Relaxed structures from a DFT study of C on Sb's site at the Sb core of the 90° Shockley partial in GaSb (F-43m)

They can include metastable forms and reference structures, such as a clean host or a free molecule. Learned potentials proposed many of the starting structures, and made any amorphous part.

The defect in the dipole's cell (CGa288Sb287, charge -1), relaxed in r2SCAN:
576
Lattice="21.2393 -21.3152 0.0118 23.7565 21.3152 -0.032 0 0 17.3492" pbc="T T T"
Sb 22.12 -18.213 0.012
Ga 24.596 -17.312 0.011
Sb 24.49 -14.653 0.008
Sb 16.97 -14.641 0.011
Ga 19.481 -13.751 0.013
Ga 26.958 -13.719 0.002
Sb 11.852 -11.097 0.009
Sb 19.438 -11.086 0.01
Sb 26.929 -11.075 0.001
Ga 21.95 -10.202 0.006
Sb 29.431 -7.555 -0.002
Sb 21.982 -7.54 0.006
Ga 31.927 -6.702 0.017
Ga 9.29 -6.626 0.016
Ga 16.975 -6.645 -0.001
Ga 24.491 -6.645 0.001
Sb 31.971 -4.05 0.017
Sb 9.206 -3.96 0.018
Sb 24.609 -3.981 0
Ga 4.146 -3.109 0.016
Ga 19.652 -3.101 -0.001
Sb 20.011 -0.454 0.001
Ga 1.228 0.441 0.033
Sb 22.851 3.117 -0.006
Sb 38.351 3.051 0.006
Sb 15.52 3.235 -0.002
Ga 25.373 4.034 -0.007
Ga 40.846 4.011 -0.008
Ga 17.998 4.058 -0.001
Sb 33.086 6.608 0.019
Sb 18.076 6.689 0.001
Sb 25.492 6.685 -0.007
Ga 35.617 7.521 -0.008
Ga 20.564 7.561 -0.014
Ga 28.016 7.551 0.001
Sb 20.596 10.206 -0.009
Sb 28.047 10.212 -0.006
Ga 15.662 11.036 0.003
Ga 30.561 11.092 0.008
Sb 23.034 13.746 -0.021
Sb 30.543 13.763 -0.008
Ga 18.076 14.556 -0.023
Ga 25.523 14.642 -0.023
Sb 25.41 17.301 -0.022
Sb 3.771 -0.452 0.098
Ga 8.599 0.427 0.077
Ga 33.065 3.915 0.066
Sb 15.602 13.672 0.061
Ga 34.474 -3.268 0.191
Ga 14.949 0.676 0.341
Sb 34.991 -0.687 0.699
Ga 12.66 0.661 1.338
Sb 37.633 -0.668 1.92
Sb 13.223 -3.861 2.002
Sb 11.881 3.154 2.022
Sb 30.654 -11.095 2.143
Ga 13.163 -6.551 2.094
Ga 15.854 -3.044 2.142
Sb 31.099 -0.49 2.121
Ga 42.513 0.447 2.138
Ga 26.275 0.48 2.095
Ga 7.034 4.054 2.12
Ga 14.292 4.148 2.132
Ga 9.425 7.591 2.095
Sb 21.663 17.267 2.15
Ga 24.129 18.18 2.148
Sb 18.386 -18.21 2.178
Ga 20.875 -17.302 2.182
Sb 20.75 -14.646 2.177
Sb 28.196 -14.621 2.152
Ga 15.649 -13.797 2.179
Ga 23.244 -13.757 2.173
Sb 15.63 -11.107 2.171
Sb 23.201 -11.098 2.17
Ga 33.166 -10.291 2.158
Ga 10.606 -10.166 2.193
Ga 18.16 -10.208 2.18
Ga 25.693 -10.198 2.171
Sb 33.129 -7.664 2.165
Sb 10.624 -7.468 2.18
Sb 18.204 -7.533 2.186
Sb 25.716 -7.543 2.169
Ga 20.735 -6.654 2.178
Ga 28.208 -6.653 2.161
Sb 5.452 -3.973 2.195
Sb 20.862 -3.989 2.184
Sb 28.296 -3.991 2.162
Ga 38.021 -3.284 2.167
Ga 23.39 -3.082 2.168
Ga 30.798 -3.148 2.186
Ga 7.958 -3.025 2.231
Sb 16.413 -0.429 2.244
Sb 23.725 -0.432 2.151
Ga 5.082 0.454 2.25
Ga 18.904 0.453 2.202
Sb 4.598 3.1 2.169
Sb 19.15 3.107 2.172
Sb 26.629 3.124 2.152
Ga 36.931 3.853 2.167
Ga 21.646 4.01 2.169
Ga 29.202 3.975 2.161
Sb 29.289 6.646 2.162
Sb 36.877 6.566 2.156
Sb 21.765 6.663 2.167
Sb 14.362 6.757 2.168
Ga 31.832 7.506 2.205
Ga 16.861 7.557 2.174
Ga 24.262 7.575 2.166
Sb 16.88 10.189 2.189
Sb 24.297 10.229 2.166
Sb 31.853 10.2 2.179
Ga 19.36 11.079 2.171
Ga 26.801 11.109 2.165
Sb 19.303 13.723 2.169
Sb 26.783 13.773 2.161
Ga 21.78 14.613 2.161
Ga 29.289 14.676 2.167
Sb 23.777 20.84 2.158
Ga 35.609 -6.828 2.276
Sb 34.279 3.013 2.291
Sb 35.574 -4.195 2.377
Sb 7.675 -0.36 2.414
Ga 33.548 0.445 2.609
Sb 12.668 -0.381 3.872
Ga 12.073 -2.977 4.226
Ga 38.666 0.437 4.204
Ga 29.87 0.458 4.245
Ga 10.678 4.107 4.222
Sb 10.664 6.737 4.25
Sb 22.129 -18.209 4.349
Sb 16.967 -14.656 4.341
Sb 24.483 -14.656 4.342
Ga 19.479 -13.763 4.343
Ga 26.962 -13.767 4.335
Sb 19.441 -11.1 4.34
Sb 26.915 -11.119 4.332
Ga 14.371 -10.162 4.335
Ga 21.952 -10.212 4.339
Ga 29.4 -10.247 4.313
Sb 21.987 -7.551 4.339
Sb 29.385 -7.612 4.325
Sb 14.4 -7.466 4.304
Ga 31.89 -6.849 4.331
Ga 24.49 -6.647 4.336
Sb 31.885 -4.231 4.328
Sb 24.608 -3.988 4.333
Ga 19.618 -3.079 4.349
Ga 27.109 -3.079 4.334
Sb 41.24 -0.495 4.252
Sb 27.373 -0.419 4.317
Ga 1.247 0.45 4.329
Sb 15.439 3.101 4.277
Sb 22.866 3.118 4.337
Sb 38.319 3.084 4.319
Sb 8.209 3.228 4.324
Ga 17.926 3.987 4.336
Ga 25.39 4.029 4.327
Ga 40.842 3.997 4.305
Sb 18.046 6.639 4.344
Sb 25.508 6.688 4.332
Ga 20.538 7.528 4.345
Ga 35.618 7.505 4.337
Ga 13.14 7.599 4.336
Ga 28.033 7.566 4.327
Sb 13.157 10.222 4.349
Sb 20.582 10.179 4.344
Sb 28.072 10.236 4.333
Ga 30.591 11.138 4.342
Sb 23.022 13.731 4.341
Sb 30.608 13.828 4.332
Ga 25.509 14.627 4.337
Sb 25.387 17.284 4.322
Ga 20.432 18.157 4.333
Ga 24.605 -17.307 4.351
Sb 11.853 -11.108 4.365
Ga 16.949 -6.607 4.354
Ga 9.374 -6.504 4.359
Sb 39.229 -4.087 4.367
Sb 17.042 -3.934 4.363
Sb 9.407 -3.793 4.36
Ga 4.112 -3.123 4.353
Sb 3.756 -0.463 4.351
Sb 19.99 -0.433 4.424
Ga 15.153 0.429 4.392
Ga 22.538 0.469 4.361
Sb 30.424 3.072 4.363
Sb 33.081 6.597 4.411
Ga 15.672 11.022 4.388
Ga 23.068 11.078 4.403
Sb 15.622 13.65 4.412
Ga 18.076 14.579 4.356
Ga 34.298 -3.292 4.54
Ga 33.047 3.901 4.47
Ga 8.789 0.659 4.69
Sb 33.804 -0.697 5.063
Ga 11.071 0.649 5.696
Sb 31.153 -0.665 6.262
Sb 37.669 -0.513 6.435
Ga 42.496 0.448 6.421
Sb 11.825 3.139 6.371
Ga 9.432 7.575 6.438
Sb 18.36 -18.211 6.512
Ga 20.858 -17.312 6.516
Sb 20.739 -14.653 6.516
Sb 28.191 -14.615 6.52
Ga 23.236 -13.767 6.514
Ga 15.7 -13.746 6.51
Sb 15.665 -11.074 6.495
Sb 23.191 -11.109 6.51
Sb 30.64 -11.101 6.482
Ga 33.132 -10.254 6.519
Ga 10.574 -10.175 6.538
Ga 18.189 -10.196 6.508
Ga 25.684 -10.216 6.499
Sb 25.699 -7.565 6.505
Sb 33.117 -7.627 6.529
Sb 10.616 -7.478 6.527
Sb 18.227 -7.532 6.503
Ga 28.193 -6.702 6.499
Ga 13.154 -6.558 6.495
Ga 20.752 -6.65 6.507
Sb 28.254 -4.056 6.503
Sb 5.421 -4.014 6.511
Sb 20.878 -3.99 6.503
Sb 13.208 -3.865 6.484
Ga 30.747 -3.267 6.478
Ga 37.971 -3.179 6.513
Ga 7.913 -3.058 6.507
Ga 23.405 -3.082 6.505
Sb 23.751 -0.431 6.522
Ga 26.249 0.533 6.512
Sb 4.596 3.109 6.51
Sb 19.13 3.099 6.509
Sb 26.589 3.187 6.538
Ga 14.312 4.006 6.465
Ga 21.638 4.013 6.501
Ga 29.154 4.022 6.502
Ga 37.039 3.984 6.526
Ga 7.043 4.063 6.522
Sb 14.343 6.656 6.485
Sb 21.768 6.668 6.52
Sb 29.266 6.68 6.512
Sb 36.945 6.653 6.502
Ga 16.832 7.526 6.517
Ga 31.799 7.548 6.546
Ga 24.279 7.572 6.513
Sb 31.795 10.227 6.549
Ga 26.788 11.066 6.515
Sb 19.319 13.688 6.515
Sb 26.76 13.737 6.51
Ga 29.257 14.64 6.493
Sb 21.678 17.236 6.514
Ga 24.128 18.19 6.492
Sb 23.799 20.855 6.463
Ga 35.608 -6.809 6.582
Sb 35.573 -4.178 6.648
Ga 15.805 -3.004 6.556
Sb 7.333 -0.44 6.61
Ga 4.853 0.445 6.559
Ga 18.677 0.46 6.583
Sb 34.518 3.06 6.636
Sb 16.915 10.166 6.56
Sb 24.283 10.217 6.643
Ga 19.427 11.046 6.561
Ga 21.808 14.551 6.557
Sb 16.073 -0.344 6.739
Ga 35.241 0.488 6.944
Sb 11.066 -0.416 8.205
Ga 30.136 0.462 8.545
Sb 14.437 -7.517 8.64
Ga 11.698 -3.011 8.555
Sb 41.39 -0.481 8.625
Sb 27.547 -0.435 8.597
Ga 38.909 0.428 8.553
Sb 30.465 3.103 8.638
Ga 10.686 4.083 8.557
Sb 10.65 6.712 8.606
Ga 13.137 7.553 8.647
Sb 22.12 -18.213 8.686
Ga 24.595 -17.312 8.685
Sb 24.489 -14.653 8.682
Sb 16.972 -14.64 8.684
Ga 19.483 -13.751 8.687
Ga 26.957 -13.719 8.676
Sb 11.863 -11.099 8.697
Sb 19.442 -11.087 8.683
Sb 26.925 -11.075 8.673
Ga 14.39 -10.196 8.668
Ga 21.954 -10.203 8.68
Ga 29.419 -10.206 8.652
Sb 29.43 -7.559 8.669
Sb 21.984 -7.541 8.681
Ga 31.924 -6.702 8.69
Ga 9.278 -6.633 8.696
Ga 16.977 -6.643 8.675
Ga 24.493 -6.648 8.677
Sb 31.97 -4.051 8.69
Sb 39.216 -4.114 8.656
Sb 9.197 -3.968 8.694
Sb 17.104 -3.98 8.669
Sb 24.611 -3.985 8.677
Ga 4.136 -3.12 8.695
Ga 19.654 -3.095 8.677
Ga 27.121 -3.08 8.668
Sb 20.012 -0.445 8.679
Ga 1.227 0.441 8.708
Ga 22.523 0.485 8.664
Sb 8.269 3.099 8.661
Sb 22.854 3.136 8.679
Sb 38.351 3.057 8.679
Sb 15.525 3.235 8.676
Ga 33.068 3.913 8.743
Ga 40.847 4.014 8.664
Ga 18.004 4.063 8.68
Ga 25.35 4.119 8.717
Sb 33.086 6.605 8.7
Sb 18.081 6.691 8.684
Ga 35.617 7.519 8.669
Ga 20.561 7.582 8.702
Ga 27.989 7.57 8.669
Sb 13.141 10.18 8.655
Sb 20.719 10.215 8.745
Ga 15.63 11.039 8.7
Ga 30.469 11.087 8.731
Sb 23.064 13.614 8.736
Sb 15.595 13.676 8.743
Sb 30.526 13.753 8.675
Ga 18.072 14.56 8.673
Ga 25.495 14.636 8.688
Sb 25.402 17.295 8.658
Ga 20.414 18.164 8.659
Sb 3.767 -0.46 8.773
Ga 8.591 0.415 8.757
Sb 25.446 6.799 8.76
Sb 27.919 10.22 8.763
Ga 34.472 -3.265 8.863
Ga 14.95 0.678 9.017
Ga 23.327 10.905 9.143
Sb 34.989 -0.685 9.37
Ga 12.66 0.658 10.012
Sb 37.628 -0.662 10.594
Sb 13.226 -3.859 10.676
Sb 11.881 3.151 10.696
Sb 28.192 -14.623 10.827
Ga 23.246 -13.756 10.848
Sb 15.642 -11.108 10.846
Sb 23.203 -11.098 10.845
Sb 30.636 -11.097 10.818
Ga 33.141 -10.29 10.833
Ga 25.694 -10.2 10.845
Sb 33.12 -7.663 10.839
Sb 25.717 -7.546 10.844
Ga 28.211 -6.664 10.836
Ga 13.163 -6.55 10.768
Sb 28.303 -4.005 10.837
Ga 38.012 -3.278 10.842
Ga 23.392 -3.08 10.842
Ga 15.86 -3.033 10.816
Sb 31.104 -0.493 10.796
Sb 23.728 -0.429 10.826
Ga 26.274 0.491 10.768
Ga 42.513 0.463 10.814
Sb 4.594 3.096 10.843
Sb 26.628 3.14 10.827
Sb 19.191 3.152 10.848
Ga 36.933 3.855 10.842
Ga 29.201 3.992 10.835
Ga 7.03 4.051 10.795
Ga 14.291 4.147 10.807
Ga 21.694 4.106 10.844
Sb 36.879 6.566 10.831
Sb 29.269 6.661 10.837
Sb 14.357 6.756 10.842
Sb 21.878 6.782 10.842
Ga 9.42 7.589 10.77
Ga 16.852 7.559 10.849
Ga 24.277 8.15 10.84
C 24.298 10.22 10.84
Ga 26.246 10.919 10.839
Ga 19.358 11.059 10.846
Sb 26.699 13.638 10.835
Sb 19.318 13.714 10.844
Ga 21.801 14.616 10.835
Ga 29.213 14.597 10.842
Sb 21.658 17.269 10.824
Ga 24.121 18.186 10.822
Sb 23.774 20.846 10.833
Sb 18.387 -18.199 10.853
Ga 20.878 -17.299 10.856
Sb 20.752 -14.644 10.851
Ga 15.653 -13.797 10.854
Ga 10.593 -10.167 10.867
Ga 18.17 -10.207 10.855
Sb 10.622 -7.469 10.854
Sb 18.209 -7.533 10.861
Ga 20.738 -6.652 10.852
Sb 5.415 -4.029 10.871
Sb 20.865 -3.987 10.858
Ga 30.8 -3.151 10.861
Ga 7.926 -3.059 10.906
Sb 16.427 -0.414 10.918
Ga 5.073 0.45 10.924
Ga 18.921 0.487 10.877
Ga 31.815 7.501 10.88
Sb 16.873 10.19 10.863
Sb 31.833 10.196 10.853
Ga 35.597 -6.821 10.951
Sb 34.284 3.011 10.966
Sb 35.567 -4.19 11.051
Sb 7.656 -0.384 11.089
Ga 33.552 0.444 11.285
Sb 12.671 -0.384 12.544
Ga 23.318 10.895 12.534
Ga 12.068 -2.979 12.897
Sb 41.233 -0.478 12.92
Ga 38.66 0.444 12.878
Ga 29.872 0.458 12.915
Sb 15.444 3.101 12.948
Ga 10.673 4.103 12.894
Sb 10.658 6.734 12.924
Sb 25.461 6.803 12.914
Sb 20.708 10.188 12.939
Sb 27.942 10.243 12.911
Sb 23.051 13.603 12.935
Sb 22.128 -18.209 13.025
Ga 24.604 -17.307 13.025
Sb 16.968 -14.654 13.017
Sb 24.482 -14.656 13.017
Ga 19.481 -13.763 13.018
Ga 26.961 -13.767 13.01
Sb 11.863 -11.11 13.026
Sb 19.445 -11.1 13.016
Sb 26.912 -11.119 13.01
Ga 14.378 -10.161 13.003
Ga 21.955 -10.213 13.014
Ga 29.396 -10.249 12.994
Sb 21.989 -7.552 13.013
Sb 29.384 -7.615 13.004
Sb 14.403 -7.466 12.976
Ga 31.887 -6.849 13.008
Ga 16.951 -6.604 13.026
Ga 24.492 -6.649 13.01
Ga 9.361 -6.512 13.027
Sb 31.884 -4.232 13.005
Sb 39.225 -4.084 13.035
Sb 24.61 -3.991 13.005
Sb 17.045 -3.93 13.036
Sb 9.398 -3.801 13.03
Ga 4.103 -3.133 13.024
Ga 19.619 -3.072 13.021
Ga 27.113 -3.09 13.002
Sb 3.753 -0.469 13.026
Sb 27.38 -0.432 12.976
Ga 1.246 0.451 13.004
Ga 22.54 0.482 13.028
Sb 22.869 3.137 13.002
Sb 30.428 3.074 13.03
Sb 38.319 3.089 12.995
Sb 8.207 3.219 12.995
Ga 17.931 3.992 13.004
Ga 40.842 4 12.982
Ga 25.366 4.114 12.953
Sb 18.05 6.642 13.01
Ga 35.618 7.504 13.009
Ga 13.133 7.597 13.009
Ga 20.535 7.55 12.977
Ga 28.005 7.585 13.007
Sb 13.134 10.22 13.016
Ga 15.64 11.025 13.04
Ga 30.5 11.132 12.968
Sb 30.589 13.817 12.996
Ga 18.071 14.582 13.009
Ga 25.482 14.623 12.976
Sb 25.379 17.279 12.991
Ga 20.421 18.181 12.987
Sb 19.992 -0.424 13.095
Ga 15.156 0.431 13.064
Ga 33.051 3.899 13.142
Sb 33.08 6.594 13.079
Sb 15.616 13.653 13.08
Ga 34.296 -3.291 13.217
Ga 8.785 0.646 13.359
Sb 33.804 -0.697 13.741
Ga 11.07 0.647 14.364
Sb 31.152 -0.664 14.935
Sb 11.823 3.138 15.041
Sb 24.284 10.219 15.03
Sb 37.668 -0.513 15.108
Ga 42.495 0.448 15.094
Sb 26.59 3.188 15.143
Ga 14.311 4.005 15.133
Ga 9.432 7.575 15.114
Ga 19.428 11.045 15.118
Sb 26.76 13.737 15.15
Ga 21.807 14.551 15.112
Sb 21.677 17.236 15.137
Sb 23.799 20.855 15.138
Sb 18.36 -18.211 15.189
Ga 20.858 -17.312 15.192
Sb 20.739 -14.653 15.192
Sb 28.191 -14.615 15.194
Ga 23.236 -13.768 15.189
Ga 15.699 -13.746 15.185
Sb 15.665 -11.074 15.168
Sb 23.191 -11.109 15.188
Sb 30.64 -11.101 15.162
Ga 33.131 -10.254 15.196
Ga 10.574 -10.175 15.181
Ga 18.189 -10.196 15.182
Ga 25.684 -10.216 15.178
Sb 25.699 -7.565 15.181
Sb 33.117 -7.627 15.205
Sb 10.616 -7.478 15.192
Sb 18.226 -7.532 15.176
Ga 28.193 -6.701 15.176
Ga 13.154 -6.557 15.164
Ga 20.752 -6.65 15.179
Sb 28.254 -4.055 15.178
Sb 5.421 -4.014 15.182
Sb 20.878 -3.99 15.174
Sb 13.208 -3.864 15.154
Ga 30.747 -3.266 15.154
Ga 37.971 -3.18 15.182
Ga 7.913 -3.058 15.18
Ga 23.405 -3.082 15.174
Ga 15.805 -3.003 15.228
Sb 23.752 -0.431 15.185
Ga 4.853 0.445 15.229
Ga 26.25 0.533 15.15
Sb 4.596 3.11 15.183
Sb 19.13 3.099 15.179
Ga 21.638 4.013 15.17
Ga 29.155 4.022 15.165
Ga 37.039 3.983 15.203
Ga 7.044 4.062 15.192
Sb 14.342 6.655 15.155
Sb 21.768 6.668 15.157
Sb 29.265 6.68 15.172
Sb 36.945 6.653 15.176
Ga 16.833 7.525 15.177
Ga 31.799 7.549 15.211
Ga 24.278 7.573 15.155
Sb 16.916 10.165 15.178
Sb 31.795 10.227 15.157
Ga 26.789 11.065 15.155
Sb 19.319 13.687 15.16
Ga 29.257 14.639 15.163
Ga 24.128 18.19 15.157
Ga 35.608 -6.809 15.253
Sb 35.573 -4.178 15.324
Sb 7.333 -0.44 15.288
Ga 18.677 0.46 15.256
Sb 34.518 3.059 15.311
Sb 16.073 -0.344 15.412
Ga 35.242 0.486 15.622
Sb 11.071 -0.412 16.876
Ga 11.704 -3.007 17.226
Ga 38.913 0.42 17.227
Ga 30.132 0.461 17.216
Ga 10.691 4.087 17.229
Ga 14.382 -10.196 17.336
Ga 29.424 -10.204 17.333
Sb 14.434 -7.517 17.312
Sb 39.219 -4.118 17.324
Sb 17.101 -3.983 17.342
Ga 27.117 -3.069 17.336
Sb 41.395 -0.498 17.294
Sb 27.538 -0.422 17.257
Ga 22.523 0.472 17.332
Sb 8.272 3.107 17.331
Sb 30.462 3.102 17.305
Sb 10.656 6.715 17.28
Ga 13.144 7.554 17.32
Sb 13.163 10.182 17.322
Ga 23.083 11.094 17.274
Ga 20.425 18.139 17.313
